We ran MACE-MPA-0 (machine-learned potential) on LaAg4In (F-43m) and found that its ΔHf is -0.3 eV atom⁻¹. We ran r²SCAN on In5N2As3 (Imm2) and found that its ΔHf is -0.1 eV atom⁻¹. We ran LDA on HfTa3Nb2Au2 (I4mm) (remark: doubtful: it includes the strain energy of another functional's geometry) and found that its ΔHf is -0.1 eV atom⁻¹. We ran HSE06 on AgIn4 (C2/m) and found that its ΔHf is 0.0 eV atom⁻¹. When C2V3Mo (P-3m1) is calculated with OFR2, the ΔHf is -0.5 eV atom⁻¹. When TaV3CN (Imm2) is calculated with OFR2 (remark: doubtful: it includes the strain energy of another functional's geometry), the ΔHf is -0.7 eV atom⁻¹. When MgCdZnSe3 (P63mc) is calculated with LDA, the ΔHf is -0.8 eV atom⁻¹. When Ga3AlAs2Bi2 (P3m1) is calculated with PET-OMat-S (machine-learned potential), the ΔHf is -0.1 eV atom⁻¹.